| compound | symmetry | system | theory | result |
|---|---|---|---|---|
| CdMgZn2S4 | P3m1 | - | PBE+D3(BJ) | electron effective mass 0.19 m_e |
| Cs4LiAgBi2 | C2/m | 1/1 SL | PET-MAD-S 1.6 (machine-learned potential) | formation energy -0.5 eV/atom |